Crystal & System & Theory & Remark & Result \\
\hline
clean (110)-oriented NiAl surface & surface Al atom (bonded to 6 Ni and 3 Al, and to Cl and W of the adsorbate; 0.1 Å above the adsorbate-free surface's top heavy atom) beside intact adsorbed WCl6, surface coverage 1.08 nm⁻² & PBEsol ΔSCF on r2SCAN+rVV10 geometries & its lab check passed, but had no case like this; partly dissociated, with a bond stretched by over 18%; may be in another magnetic state; at best metastable, as a reacted form is lower & binding energy offset of the aluminum 2p3/2 photoemission peak from the substrate's own peak 0.37 eV \\
GaN(0001) with 75% OH and 25% H$_2$O on the top-layer Ga sites & Al atom (in C2H6Al; bonded to 2 C, and to 2 O of the surface) of the adsorbed product of the step O-H* + AlMe3 → O-AlMe2* + CH4, surface coverage 0.95 nm⁻² & PBEsol ΔSCF on r2SCAN+rVV10 geometries & not checked against measurements; the slab has an unscreened polarization field; the surface is metastable, as it has a lower form; the product may have lower forms & E$_B$(Al 2p3/2) − E$_B$(Al 2p3/2, Al bonded to 3 C in gaseous AlMe3) -1.19 eV \\
bare AlN(10-10) & surface Al atom (bonded to 3 N, and to Cl of the adsorbate; 0.1 Å above the adsorbate-free surface's top heavy atom; one of 5 alike) beside reacted TaCl5 (split into Cl4Ta (on Al and N) and Cl (on Al)), coverage 1.08 per nm² & r2SCAN ΔSCF on r2SCAN+rVV10 geometries & its lab check passed, but had no case like this; other products may be lower & binding energy offset of the aluminum 2p3/2 photoemission peak from the substrate's own peak 1.10 eV; Al 2p3/2 core-level shift excluding final-state screening, relative to the same line of the substrate 1.00 eV; screening component of the substrate-referenced aluminum 2p3/2 binding-energy shift 0.10 eV \\
Al$_2$O$_3$(1-102) (α phase, clean surface) & surface Al atom (bonded to 5 O, and to Cl of the adsorbate; 0.1 Å below the adsorbate-free surface's top heavy atom) beside reacted HCl (split into Cl (on Al) and H (on O)), surface coverage 0.82 nm⁻² & PBEsol ΔSCF on r2SCAN+rVV10 geometries & its lab check passed, but had no case like this; other products may be lower & binding energy offset of the aluminum 2p3/2 photoemission peak from the substrate's own peak 0.08 eV \\
hydroxylated m-HfO$_2$(-111) with terminal and bridging OH coverages of 2.3 and 2.3 nm⁻² & Al atom (in C3H7AlO; bonded to O, and to 3 O of the surface) of the adsorbed product of the step O-H* + O-AlMe(OiPr)* → (O)2Al(OiPr)* + CH4 (earlier: AlMe2(OiPr) monomer binds at O-H and loses Me as CH4), surface coverage 0.76 nm⁻² & r2SCAN ΔSCF on r2SCAN+rVV10 geometries & not checked against measurements; the product may have lower forms & Al 2p3/2 core-level binding energy shift ΔE$_B$ referenced to Al bonded to O and 2 C in the free Al(CH3)2(OiPr) molecule -0.76 eV; initial-state part of the Al 2p3/2 shift (relative to Al bonded to O and 2 C in gaseous AlMe2(OiPr)) 0.53 eV; final-state part of the Al 2p3/2 core-level shift relative to Al bonded to O and 2 C in gas-phase AlMe2(OiPr) -1.29 eV \\
OH-terminated m-ZrO$_2$(001) (7.5 bridging OH nm⁻²) & Al atom (in CH3AlCl; bonded to C and Cl, and to 3 O of the surface) of the adsorbed product of the step O-H* + AlMe2Cl → O-AlMeCl* + CH4, surface coverage 0.93 nm⁻² & PBEsol ΔSCF on r2SCAN+rVV10 geometries & not checked against measurements; the product may have lower forms & ΔBE(Al 2p3/2) vs. Al bonded to 2 C and Cl in AlMe2Cl(g) -2.09 eV \\